RaAu (Pnma, orthorhombic) by linear response in r2SCAN → electron-phonon coupling constant λ (r2SCAN) 0.29
Zn2SbAs (P212121), (100) surface by r2SCAN+rVV10 → surface energy γ 0.6 J/m^2